1. 4H-SiC in P63mc, Si on C's site next to vanadium (V, which isn't a vacancy) on Si's site, 4H polytype, charge 0, spin 1/2, on the quasi-cubic site of C and the quasi-cubic site of Si, about C1 symmetry: HSE spin population summed over all C atoms 0.00 electrons, spin population summed over all Si atoms 0.04 electrons, spin population summed over all V atoms 0.96 electrons
2. baddeleyite-type HfO2, pair made of a C-for-O substitution and an Y-for-Hf substitution (C_O–Y_Hf), charge +2, spin 1/2, on the O site with 3 Hf at a mean 2.08 Å, about C1 symmetry: PBEsol on HSE06 geometries spin population summed over all C atoms 0.49 electrons, spin population summed over all Hf atoms 0.18 electrons, spin population summed over all O atoms 0.33 electrons, spin population summed over all Y atoms 0.00 electrons
3. diamond (C), Ge–vacancy pair (Ge_C–V_C), charge -1, spin 1/2, about C2h symmetry: DD-PBE0 on HSE06 geometries spin population summed over all C atoms 1.00 electrons, spin population summed over all Ge atoms 0.00 electrons
4. β-Si3N4, pair made of a C-for-Si substitution and a Hf-for-Si substitution (C_Si–Hf_Si), charge -3, spin 1/2, about C1 symmetry: PBEsol on HSE06 geometries spin population summed over all C atoms 0.44 electrons, spin population summed over all Hf atoms 0.08 electrons, spin population summed over all N atoms 0.34 electrons, spin population summed over all Si atoms 0.14 electrons